First-principles data

DFT-r2SCAN gives potassium dithioferrate (space group C2) a heat of formation of -0.92 eV per atom.
DFT-r2SCAN gives NaLi₂NbO₄ (space group Pc) (spin-unpolarized) a heat of formation of -2.52 eV per atom.
DFT-r2SCAN predicts that Rb₂CuPtO₄ (space group Cmmm) has a heat of formation of -1.02 eV per atom.
r2SCAN+rVV10 predicts that AuCrSe₂ (space group R3m) has a maximum atomic magnetic moment μ_max of 2.91 μB, a saturation magnetisation μ_0M_s of 0.00 T and a FM stabilisation energy against the most favourable competing order of -4 meV per magnetic atom.
DFT-r2SCAN predicts that RbKO (space group R3̄m) has a theoretical density of 3.29 g/cm^3, a ΔE vs. competing phases of 4 meV per atom and a cohesive energy of the solid of 2.59 eV per atom.
DFT-r2SCAN predicts that U₂AlC₂ (space group R3̄m) (remark: the magnetic order is undecided) has a maximum atomic magnetic moment μ_max of 1.79 μB, a saturation magnetisation μ_0M_s of 0.33 T, a magnitude of the spin polarisation P at the Fermi energy of 6 % and a FM stabilisation energy against the most favourable competing order of 0.9 meV per magnetic atom.
r2SCAN+rVV10 gives Rb₂TeSe₄ (space group C2/m) a V/N of 31.9 Å^3/atom.
r2SCAN+rVV10 predicts that K₂AgCuO₄ (space group Cmmm) has an incompressibility of 63 GPa.
DFT-r2SCAN gives ReCoSi (space group Ama2) a V/N of 11.6 Å^3/atom.
PBEsol+DMFT at 600 K, paramagnetic predicts that manganese selenite (space group R3c) (double counting: following, kelvin: 600) has a paramagnetic DFT+DMFT gap of 4.1 eV, a maximum single-axis long-lived local moment of the paramagnetic phase from DMFT of 4.9 μB and a maximum root-mean-square z component of the instantaneous local moment in DMFT of 4.89 μB.
DFT-r2SCAN gives AgAsSeS (space group Pc) a theoretical density of 5.41 g/cm^3, a ΔE vs. competing phases of 25 meV per atom and a cohesive energy of the solid of 2.94 eV per atom.
DFT-r2SCAN predicts that CsCuHfSe3 (space group Cmcm) has a V/N of 26.7 Å^3/atom.
DFT-HSE06 gives lanthanum vanadite (space group Pnma) a computed smallest direct band-gap energy Eg,dir of 2.65 eV.
r2SCAN+rVV10 gives Li7PaO6 (space group R3) a heat of formation of -2.51 eV per atom.
DD-RSH-CAM with spin-orbit coupling gives K₃SeS₂ (space group P31m) a computed DD-RSH-CAM minimum direct gap minus fundamental gap of 0.46 eV.
DFT-r2SCAN predicts that LiYSF2 (space group P4mm) has a V/N of 15.5 Å^3/atom.